Task: estimate the DFT (r2SCAN) result for TbAg4Cd (space group F-43m).
Answer: volume 19.9 Å³/atom